Computed values

RPBE//rev-vdW-DF2 gives the reaction Ru(Me-amd)2(CO)2* → Ru(Me-amd)2(CO)* + CO* on Ru(10-15) precovered with 5.9 CO per nm² (1.69 nm² cell, Me-amd: N,N'-dimethylacetamidinate) (remark: the saddle has no imaginary mode on a rigid slab; any barrier to entering the layer is left out) an apparent activation energy relative to the gas-phase reactant of 1.02 eV.

optB88-vdW//rev-vdW-DF2 gives the reaction MoO2(acac)2* → MoO(acac)2* + O* on Mo(321) precovered with 5.4 CH3 per nm² (1.67 nm² cell, acac: acetylacetonate) (remark: the same calculation in rev-vdW-DF2 missed its lab check on clean surfaces' barriers; the barrier may be far too high, as the path may not begin at the reactant's lowest pose; the layer rearranges into a higher form than its reference, and a lower one may exist; the search may have missed a lower arrangement of the layer) an apparent activation energy relative to the gas-phase reactant of -3.34 eV.

optB88-vdW//rev-vdW-DF2 predicts that the reaction Rh(EtCp)(cod)* → Rh(cod)* + (EtCp)* on Rh(211) precovered with 7.9 NH per nm² (1.78 nm² cell, cod: 1,5-cyclooctadiene) (remark: the same calculation in rev-vdW-DF2 missed its lab check on clean surfaces' barriers; any barrier to entering the layer is left out; only an estimate, as no saddle converged) has an apparent activation energy relative to the gas-phase reactant of -0.08 eV.

RPBE//rev-vdW-DF2 predicts that the reaction Ir(MeCp)(chd)* → Ir(chd)* + (MeCp)* on Ir(100) (chd: 1,3-cyclohexadiene) has an apparent activation energy relative to the gas-phase reactant of -1.49 eV.

rev-vdW-DF2 gives the reaction NiCp(NO)* → Ni(NO)* + (Cp)* on Al/Ni-terminated NiAl(110) precovered with 22.4 Ni per nm² (supercell area of 0.94 nm²) (remark: this method missed its lab check on clean surfaces' barriers; the surface itself rearranges; the layer rearranges into a higher form than its reference, and a lower one may exist; only an estimate, as no saddle converged) an apparent activation energy relative to the gas-phase reactant of -3.11 eV.